Relaxed structures from a DFT study of Ga on As's site next to interstitial Li in GaAs (F-43m)

They can include metastable forms and reference structures, such as a clean host or a free molecule. Learned potentials proposed many of the starting structures, and made any amorphous part.

A periodic cell (As127Ga129Li, charge -1), relaxed in HSE06:
257
Lattice="-11.3671 11.3671 11.3671 11.3671 -11.3671 11.3671 11.3671 11.3671 -11.3671" pbc="T T T"
Ga 11.367 8.525 -8.526
Ga 8.526 11.368 -8.528
As 7.116 7.118 -7.106
As 12.787 7.104 -7.104
As 9.951 9.952 -7.105
As 7.104 12.787 -7.105
Ga 8.531 8.532 -5.686
Ga 8.528 14.204 -5.682
Ga 5.688 17.041 -5.683
As 7.105 4.269 -4.267
As 4.263 7.105 -4.262
As 9.946 7.106 -4.264
As 15.627 7.104 -4.263
As 7.104 9.946 -4.265
As 7.106 15.625 -4.262
As 4.272 18.458 -4.253
Ga 5.674 14.204 -2.851
Ga 11.367 2.841 -2.842
Ga 17.052 2.845 -2.842
Ga 5.719 2.856 -2.806
Ga 8.525 5.684 -2.843
Ga 14.206 5.677 -2.849
Ga 5.68 8.524 -2.845
Ga 11.363 8.526 -2.84
Ga 8.523 11.364 -2.841
Ga 2.842 17.041 -2.837
As 7.123 1.416 -1.402
As 12.788 1.421 -1.421
As 18.458 1.422 -1.409
As 4.258 4.269 -1.42
As 9.947 4.262 -1.42
As 15.628 4.262 -1.422
As 1.419 7.118 -1.409
As 7.103 7.105 -1.422
As 12.786 7.092 -1.434
As 4.26 9.946 -1.421
As 9.946 9.948 -1.42
As 1.42 12.787 -1.421
As 7.087 12.786 -1.438
As 4.262 15.624 -1.419
As 1.425 18.452 -1.402
Ga 5.688 -0.001 0.009
Ga 11.372 -0.002 0.003
Ga 17.043 0.003 0.006
Ga 2.84 2.84 -0.005
Ga 8.536 2.842 0.011
Ga 14.207 2.844 0.001
Ga 5.682 5.684 0
Ga 11.364 5.687 -0.001
Ga 2.838 8.532 0.006
Ga 8.525 8.526 0
Ga 14.194 8.521 -0.014
Ga -0.003 11.368 0.001
Ga 5.684 11.364 -0.002
Ga 11.361 11.368 0.017
Ga 2.843 14.203 0.003
Ga 8.508 14.199 -0.017
Ga -0.001 17.039 0.011
Ga 5.684 17.046 0.004
Ga 2.842 19.888 0.009
As 1.419 -1.42 1.42
As 7.106 -1.421 1.426
As 18.47 -1.419 1.421
As 4.261 1.422 1.421
As 9.953 1.419 1.428
As 15.623 1.422 1.426
As 1.42 4.262 1.418
As 7.105 4.262 1.422
As 12.787 4.265 1.421
As -1.421 7.104 1.421
As 4.26 7.106 1.421
As 9.947 7.107 1.422
As 15.625 7.104 1.414
As 7.105 9.948 1.421
As 1.419 9.952 1.426
As 4.266 12.787 1.423
As 9.922 12.809 1.397
As 1.422 15.622 1.428
As -1.421 18.471 1.422
As 4.262 18.469 1.426
Ga 5.674 -2.833 2.847
Ga 2.838 0.003 2.842
Ga 8.528 -0.002 2.847
Ga 14.207 -0.003 2.844
Ga 0.002 2.839 2.839
Ga 5.683 2.841 2.842
Ga 11.37 2.844 2.845
Ga 17.05 2.842 2.842
Ga -2.831 5.672 2.841
Ga 2.84 5.682 2.839
Ga 8.524 5.687 2.839
Ga 14.207 5.688 2.843
Ga -0.001 8.525 2.842
Ga 5.685 8.526 2.838
Ga 11.361 8.551 2.837
Ga 2.845 11.369 2.844
Ga 8.542 11.368 2.836
Ga -0.003 14.206 2.845
Ga 5.693 14.207 2.843
Ga 2.843 17.047 2.847
As 7.087 -4.246 4.265
As 4.255 -1.414 4.266
As 9.947 -1.425 4.263
As 15.628 -1.425 4.262
As 1.42 1.421 4.263
As 7.104 1.421 4.263
As 12.787 1.42 4.262
As -1.414 4.255 4.264
As 4.256 4.257 4.262
As 9.946 4.265 4.262
As 15.628 4.263 4.261
As -4.244 7.085 4.268
As 1.421 7.104 4.262
As 7.09 7.092 4.261
As 12.782 7.11 4.257
As -1.422 9.947 4.261
As 4.266 9.948 4.262
As 9.929 9.934 4.278
As 1.421 12.788 4.262
As 7.114 12.789 4.262
As -1.424 15.63 4.262
As 4.266 15.628 4.263
Ga 5.684 -5.682 5.687
Ga 17.055 -5.67 5.669
Ga 14.205 -2.851 5.68
Ga 2.838 -2.84 5.687
Ga 8.523 -2.843 5.687
Ga 0.002 0.002 5.687
Ga 5.681 0.003 5.687
Ga 11.369 -0.003 5.682
Ga 17.048 -0.004 5.681
Ga 2.839 2.84 5.687
Ga 8.526 2.844 5.682
Ga 14.205 2.841 5.68
Ga 0.005 5.68 5.685
Ga 5.676 5.677 5.681
Ga 11.368 5.688 5.682
Ga -2.833 8.52 5.684
Ga 2.845 8.527 5.681
Ga 8.511 8.521 5.669
Ga 14.218 8.497 5.693
Ga -5.656 11.358 5.693
Ga 0 11.37 5.68
Ga 5.692 11.371 5.68
Ga -2.847 14.207 5.682
Ga 2.845 14.207 5.682
Ga -0.003 17.049 5.682
As 12.803 -7.088 7.116
As 9.946 -4.264 7.102
As 1.42 -1.42 7.108
As 7.104 -1.419 7.104
As 12.787 -1.425 7.103
As -1.42 1.42 7.108
As 4.261 1.421 7.108
As 9.951 1.422 7.098
As 15.622 1.418 7.097
As 1.421 4.261 7.108
As 7.103 4.262 7.103
As 12.786 4.263 7.103
As -1.416 7.102 7.105
As 4.262 7.104 7.102
As 9.939 7.104 7.1
As -4.249 9.936 7.114
As 7.104 9.945 7.105
As 12.754 9.914 7.137
As 1.423 9.953 7.097
As -7.072 12.821 7.137
As -1.422 12.789 7.103
As 4.266 12.788 7.103
As 9.93 12.772 7.116
As 1.42 15.624 7.098
Ga 8.524 -5.683 8.524
Ga 14.194 -5.67 8.53
Ga 5.68 -2.839 8.526
Ga 11.363 -2.844 8.525
Ga 2.838 0.004 8.535
Ga 8.531 0.003 8.518
Ga 14.205 -0.004 8.523
Ga 0.001 2.84 8.535
Ga 5.682 2.845 8.527
Ga 11.367 2.842 8.525
Ga -2.838 5.679 8.526
Ga 2.844 5.685 8.526
Ga 8.524 5.683 8.524
Ga -5.678 8.519 8.531
Ga 0.005 8.535 8.516
Ga 5.684 8.528 8.522
Ga -2.833 11.366 8.53
Ga 2.845 11.37 8.523
Ga 8.511 11.382 8.529
Ga 11.352 8.489 8.561
Ga -8.516 11.358 8.553
As 12.782 -9.941 9.94
As 9.947 -7.106 9.943
As 7.103 -4.262 9.946
As 4.263 -1.422 9.946
As 9.946 -1.419 9.945
As 7.116 1.422 9.933
As -1.424 4.265 9.947
As 4.26 4.262 9.947
As 9.946 4.262 9.947
As 1.423 7.121 9.929
As 7.104 7.105 9.945
As -1.416 9.946 9.948
As 4.262 9.948 9.946
As 9.939 9.95 9.947
As 1.419 1.422 9.956
As -4.259 7.1 9.95
As -7.095 9.936 9.96
Ga 8.524 -8.523 11.363
Ga 5.682 -5.684 11.367
Ga 11.364 -5.683 11.363
Ga 8.525 -2.841 11.367
Ga 5.687 0.014 11.354
Ga 2.84 2.847 11.385
Ga 8.521 2.844 11.367
Ga 0.01 5.7 11.35
Ga 5.682 5.684 11.367
Ga -2.838 8.525 11.371
Ga 2.845 8.524 11.365
Ga 8.525 8.526 11.367
As 9.946 -9.946 12.785
As 7.105 -7.105 12.788
As 1.436 -1.433 12.771
As 7.104 -1.417 12.782
As 4.274 1.405 12.772
As 9.943 1.421 12.788
As -4.263 4.265 12.785
As 1.399 4.286 12.765
As 7.101 4.261 12.789
As -1.424 7.104 12.786
As 4.26 7.103 12.788
As 1.421 9.942 12.79
Ga 5.719 -2.878 14.194
Ga 8.52 0.001 14.21
Ga 2.783 0.058 14.218
Ga -0.005 2.846 14.204
Ga 5.657 2.847 14.204
Ga -2.859 5.7 14.219
Ga 2.84 5.666 14.203
Ga 8.521 5.684 14.206
Ga 0.001 8.516 14.21
Ga 5.683 8.523 14.205
As 4.294 -1.453 15.597
As 7.098 1.427 15.624
Ga 1.358 1.483 15.568
As -1.445 4.286 15.608
As 4.274 4.279 15.646
As 1.419 7.094 15.629
Ga 0.009 0.058 16.992
Li 2.765 0.076 16.975
Ga -2.825 2.847 17.049
Ga 2.783 2.832 16.992
Ga -0.006 5.666 17.049
As -4.262 4.262 18.469
Ga -0.006 2.847 19.866
Ga 0.001 0.001 22.729

A periodic cell (As127Ga129Li, charge +1), relaxed in DD-r2SCAN (8.6% exact exchange):
257
Lattice="-11.3151 11.3151 11.3151 11.3151 -11.3151 11.3151 11.3151 11.3151 -11.3151" pbc="T T T"
Ga 11.318 8.484 -8.48
Ga 8.496 11.308 -8.497
As 7.069 7.072 -7.069
As 12.728 7.074 -7.063
As 9.903 9.901 -7.071
As 7.086 12.729 -7.085
Ga 5.657 5.656 -5.655
Ga 11.314 5.659 -5.651
Ga 8.492 8.482 -5.658
As 7.064 4.245 -4.233
As 12.729 4.244 -4.242
As 4.245 7.071 -4.24
As 9.9 7.073 -4.238
As 15.557 7.07 -4.242
As 7.08 9.897 -4.239
Ga 5.652 14.221 -2.913
Ga 5.656 2.829 -2.822
Ga 11.315 2.831 -2.829
Ga 2.833 5.657 -2.823
Ga 8.485 5.659 -2.826
Ga 14.142 5.659 -2.831
Ga 5.659 8.484 -2.829
Ga 11.31 8.494 -2.829
Ga 8.48 11.338 -2.831
Li 2.898 14.138 -2.758
As 1.417 1.415 -1.413
As 7.073 1.414 -1.413
As 12.736 1.421 -1.418
As 4.247 4.244 -1.41
As 9.899 4.245 -1.415
As 15.56 4.243 -1.418
As 1.417 7.071 -1.412
As 7.073 7.075 -1.411
As 12.726 7.076 -1.416
As 4.25 9.898 -1.407
As 9.893 9.913 -1.415
As 7.047 12.771 -1.436
As 1.423 18.373 -1.359
Ga 4.409 15.503 -1.248
Ga 0.009 0 0.003
Ga 5.669 0.004 0.012
Ga 11.328 0.011 -0.003
Ga 2.835 2.829 -0.001
Ga 8.486 2.831 -0.003
Ga 14.148 2.831 -0.007
Ga 0.002 5.656 0
Ga 5.658 5.662 0.002
Ga 11.31 5.664 -0.006
Ga 16.971 5.652 -0.003
Ga 2.828 8.484 0.003
Ga 8.479 8.502 -0.002
Ga 14.14 8.487 -0.003
Ga 5.646 11.354 -0.011
Ga 2.743 14.221 -0.005
Ga -0.026 16.95 0.037
As 1.416 -1.415 1.419
As 7.08 -1.411 1.424
As -1.408 1.413 1.41
As 4.243 1.414 1.416
As 9.899 1.415 1.409
As 15.56 1.414 1.406
As 1.424 4.245 1.407
As 7.07 4.242 1.414
As 12.728 4.246 1.405
As -1.412 7.073 1.412
As 4.246 7.075 1.416
As 9.897 7.079 1.412
As 1.418 9.897 1.423
As 7.062 9.923 1.405
As -1.428 12.729 1.429
As 4.221 12.771 1.39
As -1.426 18.393 1.424
As 1.365 15.558 1.475
Ga 11.324 -2.828 2.832
Ga 2.833 0.001 2.835
Ga 8.488 0.005 2.831
Ga 14.149 -0.009 2.811
Ga 0.017 2.827 2.816
Ga 5.654 2.831 2.829
Ga 11.313 2.829 2.809
Ga 16.984 2.82 2.812
Ga -2.82 5.654 2.823
Ga 2.83 5.659 2.828
Ga 8.476 5.669 2.819
Ga 14.147 5.652 2.812
Ga -0.002 8.482 2.836
Ga 5.654 8.502 2.822
Ga 11.309 8.496 2.822
Ga -2.84 11.308 2.839
Ga 2.826 11.338 2.823
Ga 8.481 11.326 2.824
Ga 5.657 14.165 2.815
Ga -2.835 16.969 2.838
Ga 2.833 16.983 2.836
Ga 5.666 -2.801 2.865
Ga -0.033 14.139 2.871
As 9.899 -1.418 4.242
As 15.553 -1.438 4.219
As 1.417 1.415 4.243
As 7.066 1.415 4.242
As 12.714 1.397 4.218
As -1.389 4.246 4.221
As 4.242 4.245 4.243
As 9.887 4.231 4.23
As 15.57 4.244 4.224
As -4.235 7.078 4.233
As 1.419 7.073 4.243
As 7.068 7.079 4.24
As 12.741 7.071 4.238
As -1.415 9.901 4.246
As 4.242 9.913 4.237
As 9.899 9.904 4.242
As 7.067 12.737 4.236
As 4.244 15.562 4.245
As 7.08 -4.238 4.256
As 4.242 -1.397 4.265
As -4.248 12.728 4.25
As 1.41 12.731 4.253
As -1.438 15.561 4.269
Ga 17.01 -0.058 5.597
Ga -2.787 2.824 5.625
Ga 14.168 2.787 5.583
Ga -5.621 5.635 5.633
Ga 11.259 5.701 5.603
Ga 5.66 -5.656 5.659
Ga 11.325 -5.659 5.668
Ga 2.829 -2.826 5.664
Ga 8.488 -2.828 5.667
Ga 14.148 -2.842 5.654
Ga 0.006 -0.002 5.657
Ga 5.654 0.011 5.672
Ga 11.309 -0.009 5.652
Ga 2.828 2.831 5.658
Ga 8.466 2.829 5.656
Ga 0.005 5.659 5.657
Ga 5.65 5.664 5.653
Ga -2.823 8.485 5.662
Ga 2.828 8.494 5.653
Ga 8.479 8.496 5.652
Ga -5.656 11.315 5.668
Ga -0.001 11.313 5.664
Ga 5.657 11.322 5.652
Ga -2.843 14.142 5.675
Ga 2.83 14.148 5.659
As 15.589 1.356 7.014
As -4.184 4.243 7.023
As 12.685 4.201 7.029
As 12.736 -7.074 7.08
As 9.901 -4.248 7.075
As 1.414 -1.413 7.076
As 7.065 -1.417 7.074
As 12.717 -1.432 7.06
As -1.405 1.415 7.069
As 4.239 1.421 7.08
As 9.875 1.397 7.057
As 1.415 4.244 7.072
As 7.062 4.246 7.071
As -7.017 7.058 7.082
As -1.407 7.074 7.072
As 4.241 7.076 7.069
As 9.894 7.071 7.084
As -4.239 9.9 7.074
As 1.418 9.902 7.073
As 7.07 9.903 7.072
As -7.072 12.73 7.075
As -1.416 12.73 7.075
As 4.245 12.731 7.071
Ga 13.986 5.794 8.329
Ga 11.318 -8.486 8.488
Ga 8.486 -5.662 8.487
Ga 5.652 -2.832 8.488
Ga 11.31 -2.842 8.491
Ga 14.136 -0.055 8.479
Ga 2.826 0.002 8.49
Ga 8.467 -0.009 8.492
Ga 0.001 2.833 8.489
Ga 5.65 2.831 8.491
Ga 11.24 2.787 8.511
Ga -2.822 5.668 8.491
Ga 2.826 5.659 8.485
Ga 8.468 5.652 8.49
Ga -5.622 8.498 8.528
Ga 0.006 8.489 8.487
Ga 5.653 8.487 8.484
Ga 11.315 8.49 8.484
Ga -8.478 11.32 8.495
Ga -2.823 11.316 8.492
Ga 2.831 11.317 8.484
Ga 8.491 11.312 8.481
Ga 5.661 14.141 8.483
As 9.903 -7.073 9.9
As 7.064 -4.251 9.898
As 4.24 -1.415 9.901
As 9.876 -1.438 9.896
As 1.413 1.416 9.903
As 7.063 1.414 9.903
As 12.671 1.356 9.933
As -1.413 4.247 9.902
As 4.239 4.243 9.903
As 9.881 4.244 9.913
As -4.196 7.102 9.928
As 1.415 7.07 9.9
As 7.066 7.072 9.901
As -7.065 9.906 9.909
As -1.393 9.918 9.901
As 4.243 9.9 9.898
As 9.906 9.894 9.91
As 7.077 12.725 9.9
Ga 8.492 -8.489 11.311
Ga 8.47 -2.846 11.318
Ga -0.006 0.007 11.315
Ga 5.651 -0.003 11.318
Ga -2.843 2.849 11.315
Ga 2.825 2.826 11.32
Ga 8.468 2.82 11.328
Ga -5.635 5.719 11.339
Ga 0.001 5.659 11.318
Ga 5.653 5.652 11.314
Ga -2.794 8.514 11.324
Ga 2.83 8.483 11.31
Ga 8.48 8.482 11.316
Ga 5.659 11.312 11.309
Ga 11.254 -0.058 11.353
Ga -8.446 8.498 11.351
As 7.078 -7.072 12.724
As 4.243 -4.243 12.724
As 1.413 -1.412 12.729
As 7.068 -1.416 12.729
As -1.422 1.422 12.725
As 4.241 1.41 12.736
As 1.414 4.241 12.732
As 7.065 4.243 12.736
As -1.403 7.077 12.738
As 4.24 7.064 12.723
As 1.416 9.898 12.723
As 7.071 9.899 12.726
As -4.219 4.273 12.755
As -7.046 7.102 12.778
Ga 5.658 -2.833 14.139
Ga 2.823 -0.003 14.149
Ga -0.003 2.829 14.144
Ga 2.829 5.653 14.144
Ga 5.66 8.469 14.128
Ga 5.653 2.826 14.15
Ga -2.806 5.667 14.167
As 4.251 -1.421 15.564
As 1.415 1.412 15.561
As -1.4 4.242 15.574
As 4.242 4.242 15.562
As 1.417 7.067 15.559
Ga 2.825 -2.825 16.973
Ga -0.002 0 16.972
Ga -2.829 2.829 16.97
Ga 2.829 2.829 16.976
As 1.424 -1.419 18.397
As -1.412 1.412 18.388
As -4.242 4.241 18.387

A periodic cell (As127Ga129Li, net moment 1 μB), relaxed in DD-r2SCAN (8.6% exact exchange):
257
Lattice="-11.3151 11.3151 11.3151 11.3151 -11.3151 11.3151 11.3151 11.3151 -11.3151" pbc="T T T"
Ga 11.314 8.487 -8.488
Ga 8.484 11.31 -8.484
As 12.728 7.072 -7.074
As 9.9 9.899 -7.072
As 7.069 12.725 -7.07
Ga 11.312 5.658 -5.659
Ga 16.966 5.66 -5.662
Ga 8.481 8.482 -5.66
Ga 14.14 8.487 -5.659
Ga 11.313 11.315 -5.657
Ga 8.483 14.14 -5.655
Ga 5.655 16.972 -5.653
As 12.726 4.243 -4.244
As 4.233 7.05 -4.221
As 9.898 7.07 -4.245
As 15.554 7.071 -4.245
As 7.072 9.898 -4.243
As 12.727 9.9 -4.243
As 4.244 12.726 -4.245
Ga 11.312 2.828 -2.828
Ga 16.967 2.832 -2.831
Ga 2.82 5.582 -2.804
Ga 8.482 5.653 -2.832
Ga 14.14 5.654 -2.832
Ga 5.657 8.473 -2.835
Ga 11.312 8.484 -2.832
Ga 2.829 11.314 -2.829
Ga 8.485 11.312 -2.83
Ga 5.656 14.141 -2.83
As 1.435 1.418 -1.418
As 7.076 1.412 -1.414
As 12.729 1.414 -1.415
As 4.284 4.248 -1.38
As 9.899 4.242 -1.415
As 15.553 4.24 -1.414
As 1.447 7.118 -1.367
As 7.077 7.071 -1.412
As 12.726 7.064 -1.422
As 4.251 9.903 -1.419
As 9.9 9.899 -1.417
As 1.415 12.73 -1.417
As 7.072 12.729 -1.418
As 4.236 15.557 -1.423
Ga 5.66 0 -0.002
Ga 11.316 -0.003 0.001
Ga 2.851 2.834 0
Ga 8.488 2.826 0
Ga 14.141 2.825 0.003
Ga 19.761 2.8 0.04
Ga 5.687 5.654 0.02
Ga 11.313 5.655 -0.001
Ga 16.958 5.657 0.004
Ga 2.856 8.535 0.05
Ga 8.489 8.486 -0.001
Ga 14.139 8.476 -0.011
Ga 0.001 11.326 0.005
Ga 5.661 11.317 0
Ga 11.313 11.312 -0.003
Ga 2.828 14.145 -0.001
Ga 8.486 14.141 -0.002
Ga 0.001 16.975 -0.002
Ga 5.647 16.972 -0.012
Ga 0.005 5.683 0.051
As 1.418 -1.414 1.414
As 7.072 -1.415 1.413
As 18.386 -1.417 1.415
As -1.406 1.412 1.416
As 4.247 1.411 1.42
As 9.904 1.414 1.414
As 15.556 1.41 1.417
As 1.423 4.239 1.42
As 7.091 4.24 1.433
As 12.728 4.242 1.415
As 18.373 4.25 1.428
As -1.428 7.085 1.435
As 4.254 7.07 1.422
As 9.902 7.07 1.415
As 15.552 7.071 1.416
As 1.409 9.921 1.437
As 7.073 9.9 1.414
As 12.728 9.884 1.396
As -1.414 12.734 1.415
As 4.241 12.729 1.413
As 1.413 15.559 1.413
As 7.053 15.555 1.395
As -1.414 18.389 1.413
As 4.24 18.387 1.41
Ga 2.829 0.001 2.83
Ga 8.486 0.002 2.825
Ga 14.144 -0.011 2.833
Ga 0.002 2.832 2.834
Ga 5.662 2.829 2.831
Ga 11.316 2.826 2.83
Ga 16.963 2.823 2.838
Ga -2.833 5.657 2.843
Ga 2.833 5.66 2.835
Ga 8.498 5.657 2.839
Ga 14.139 5.657 2.831
Ga 0.002 8.493 2.843
Ga 5.663 8.489 2.835
Ga 11.316 8.486 2.825
Ga -2.825 11.317 2.83
Ga 2.83 11.329 2.843
Ga 8.488 11.315 2.826
Ga -0.001 14.149 2.831
Ga 5.655 14.144 2.824
Ga 2.827 16.974 2.826
As 4.24 -1.414 4.244
As 9.905 -1.412 4.236
As 1.414 1.414 4.244
As 7.073 1.414 4.245
As 12.731 1.411 4.242
As -1.415 4.24 4.248
As 4.246 4.243 4.245
As 15.554 4.244 4.247
As -4.245 7.071 4.249
As 1.416 7.071 4.247
As 7.076 7.072 4.246
As 12.729 7.074 4.244
As -1.414 9.903 4.249
As 4.242 9.901 4.246
As 9.902 9.901 4.241
As -4.238 12.726 4.238
As 7.066 12.726 4.239
As -1.417 15.56 4.243
As 4.241 15.558 4.24
As 15.55 -1.43 4.251
As 9.909 4.242 4.25
As 1.412 12.737 4.251
Ga 8.436 -2.781 5.63
Ga 14.138 -2.866 5.663
Ga 5.643 0.014 5.656
Ga 11.315 -0.001 5.657
Ga 16.968 -0.011 5.657
Ga 2.826 2.833 5.658
Ga 8.487 2.83 5.658
Ga 14.143 2.825 5.658
Ga 0.003 5.654 5.662
Ga 5.66 5.659 5.659
Ga 11.319 5.659 5.66
Ga -2.818 8.476 5.662
Ga 2.83 8.487 5.661
Ga 8.491 8.488 5.655
Ga -5.632 11.293 5.658
Ga 0 11.318 5.663
Ga 5.656 11.316 5.657
Ga -2.833 14.143 5.657
Ga 2.828 14.148 5.66
As 9.853 -4.197 7.039
As -7.037 12.702 7.048
As 7.049 -1.394 7.077
As 12.736 -1.416 7.065
As -1.414 1.414 7.073
As 4.235 1.422 7.074
As 9.903 1.415 7.071
As -4.244 4.242 7.073
As 1.415 4.243 7.075
As 7.073 4.244 7.073
As 12.731 4.243 7.07
As -7.073 7.074 7.072
As -1.407 7.064 7.075
As 4.245 7.072 7.073
As 9.903 7.074 7.072
As -4.225 9.884 7.073
As 1.414 9.9 7.074
As 7.072 9.901 7.068
As -1.416 12.731 7.073
As 4.242 12.729 7.072
As -4.247 15.555 7.071
As 7.066 15.554 7.063
Li 11.379 -5.678 8.422
Ga 8.435 -5.632 8.481
Ga 5.643 -2.822 8.484
Ga 11.307 -2.786 8.494
Ga 2.823 0.003 8.486
Ga 8.481 0.011 8.485
Ga -0.001 2.828 8.489
Ga 5.655 2.834 8.487
Ga 11.318 2.83 8.483
Ga -2.828 5.655 8.488
Ga 2.83 5.658 8.49
Ga 8.488 5.66 8.485
Ga 14.141 5.659 8.482
Ga -5.654 8.486 8.485
Ga 0.003 8.484 8.489
Ga 5.659 8.487 8.487
Ga 11.321 8.49 8.48
Ga -8.465 11.319 8.467
Ga -2.826 11.312 8.488
Ga 2.828 11.315 8.488
Ga 8.491 11.314 8.48
Ga -5.662 14.134 8.483
As 9.865 -7.068 9.936
As 7.051 -4.23 9.914
As 4.237 -1.412 9.9
As 9.889 -1.399 9.912
As 1.413 1.416 9.902
As 7.071 1.419 9.9
As -1.414 4.242 9.902
As 4.243 4.245 9.903
As 9.907 4.245 9.894
As -4.244 7.07 9.899
As 1.416 7.07 9.903
As 7.073 7.073 9.9
As 12.729 7.074 9.898
As -7.07 9.901 9.899
As -1.412 9.899 9.901
As 4.243 9.899 9.901
As 9.906 9.905 9.895
As 7.07 12.727 9.892
Ga 8.48 -2.822 11.322
Ga 5.656 0.002 11.311
Ga 2.829 2.828 11.319
Ga 8.494 2.832 11.307
Ga 0.003 5.653 11.319
Ga 5.658 5.659 11.318
Ga -8.484 8.488 11.31
Ga -2.828 8.486 11.312
Ga 2.831 8.482 11.32
Ga 8.487 8.488 11.314
Ga -11.309 11.314 11.31
Ga 5.655 11.31 11.317
As 7.069 -1.411 12.732
As -1.415 1.412 12.725
As 4.248 1.411 12.724
As 1.415 4.24 12.733
As 7.085 4.244 12.716
As -1.417 7.071 12.724
As 4.239 7.066 12.736
As 1.414 9.898 12.729
Ga 5.656 -2.832 14.145
Ga 2.828 -0.022 14.118
Ga 0.003 2.819 14.148
Ga 5.673 2.829 14.128
Ga -2.849 5.654 14.114
Ga 8.483 5.659 14.143
Ga -5.664 8.489 14.139
Ga 0.006 8.473 14.144
Ga 5.654 8.48 14.147
Ga 2.83 5.644 14.162
As 1.438 1.387 15.523
As -1.449 4.248 15.517
As 4.261 4.215 15.541
As -4.251 7.07 15.548
As 4.248 -1.416 15.553
As 1.392 7.049 15.568
As 7.065 7.066 15.562
Ga 2.833 -2.825 16.968
Ga 0.019 0.004 16.951
Ga -2.829 2.834 16.951
Ga 2.834 2.795 16.967
Ga -0.025 5.582 16.981
Ga 5.639 5.644 16.971
Ga 1.506 4.221 18.295
As 1.418 -1.41 18.383
As -1.411 1.418 18.366
Ga -0.017 2.805 19.818
